DFT results

Crystal	Space group	Method	Result
AgCl5MnNa2	Cmc2_1, No. 36	r²SCAN+U	mean spins with what they induce (Mn) 5 μB
Au2SnSr	Pnma, No. 62	DFT (r2SCAN)	field gradient Vzz (Sr) -2.38 ×10²¹ V/m²; field gradient's asymmetry (Sr) 0.84; quadrupole coupling size (Sr) 17.5 MHz; highest NQR line (Sr) 2.75 MHz; field gradient Vzz (Sn) 7.78 ×10²¹ V/m²; field gradient's asymmetry (Sn) 0.63
BaGaRuZn2	P4/mmm, No. 123	DFT (r2SCAN)	width of hyperbolic range 0.00 eV; mean interband ε2 from 800 to 2500 nm 6.3
In7Sn	Fm-3m	DFT (r2SCAN)	states at the Fermi level 0.46 per eV per atom